- InTlF3 [I4/mmm]: r²SCAN+rVV10 mean atomic volume 18 Å³ per atom
- HgCdCa2Ge2 [P-4m2]: PET-OMat-S (machine-learned potential) mean atomic volume 24 Å³ per atom